First-principles data

We ran r²SCAN on Na₂O₄TiZn [Pc, no. 7] and found that its atomic volume is 14 Å^3/atom.